DFT results

DFT-r2SCAN run on La₆TeI₁₀ (No. 2), (010) surface finished: H₂ adsorption energy ΔE_ads in the molecular state from r2SCAN = -0.16 eV
DFT-r2SCAN run on Gd2S3-type Y2O3 (Pnma), (100) surface finished: H₂ adsorption energy ΔE_ads in the molecular state from r2SCAN = -0.11 eV